Computed values

| formula | symmetry | method | average volume per atom [Å3/atom] |
|---|---|---|---|
| Ta2CS | P-3m1 | DFT (r2SCAN) | 15.5 |
| Ca1 Cu2 Na2 Se6 Si2 | C2 | r2SCAN+rVV10 | 23.4 |